First-principles data

Compound  Case  Functional  Remark  Result
amorphous SiO2 with 4.1 Si-CH3 per nm²  N atom (in a molecule with no bond to the surface; bonded to 2 C and Zr; one of 4 alike) of intact adsorbed Zr(NEtMe)4, coverage 0.69 per nm²  HSE06 ΔSCF on r2SCAN+rVV10 geometries  its lab check passed, but had no case like this; one small patch, and a learned potential made the glass  nitrogen 1s ionisation energy referred to the adsorbate-free surface's vacuum level after calibration against a single measured line 401.82 eV
SiH2I on the Mo/Si-terminated (110) surface of tetragonal MoSi2  -  rev-vdW-DF2  this method missed its lab check; some starts fell apart, so it may be short-lived  E_f [SiH4(g)/HI(g)/H2(g) reference] -2.42 eV
F_O defect in amorphous InGaZnO4 with a low mass density of 5.53 g cm⁻³  O site with Zn–O = 1.98 Å and In–O = 2.15, 2.40, 2.40 Å before defect formation, EF = E_CBM, chemical potentials from ½F2 and ½O2  DD-PBE0  a learned potential made the glass; not checked against measurements; one site in one model  energy of formation for charge state +1 -1.19 eV; energy of formation for charge state -1 -0.70 eV
Cu2O(100) with 5.6 bridging OH per nm² (a model of copper's native oxide)  bis(ethylcyclopentadienyl)ruthenium adsorbed on a full inhibitor layer of acetic acid (bound by AcOH + OH* → C2H3O2* + H2O; 5.6 per nm²), 1.43 nm² cell  HSE06-D3(BJ)//r2SCAN+rVV10  not checked against measurements  energy change on adsorption of the intact molecule (negative if bound) -0.65 eV